Computed values

Calculations on the neutral scandium vacancy (site 2 of 2) in ZnSc2GeO6 (R3, no. 146) (40-atom simulation cell) with DFT-r2SCAN yield a total magnetic moment per cell of 3 μ_B and a maximum site-projected spin moment of 0.627 μ_B.